{"compound": "LiGaSSe", "space_group": "I212121, No. 24", "method": "SevenNet-0 (machine-learned potential)", "shear modulus (VRH average) [GPa]": 17.10, "VRH-averaged elastic modulus E [GPa]": 44.05, "ν_H": 0.288, "longitudinal sound velocity v_l (polycrystalline) [km s⁻¹]": 4.052, "polycrystalline transverse sound velocity [km s⁻¹]": 2.211, "θ_D^el [K]": 260.9}
{"compound": "LaLuO2S", "space_group": "P3m1, No. 156", "method": "SevenNet-l3i5 (machine-learned potential)", "shear modulus (VRH average) [GPa]": 18.81, "VRH-averaged elastic modulus E [GPa]": 49.44, "elastic tensor component C11 [GPa]": 114.5, "elastic tensor component C12 [GPa]": 64.03, "elastic tensor component C13 [GPa]": 20.56, "elastic tensor component C33 [GPa]": 39.87}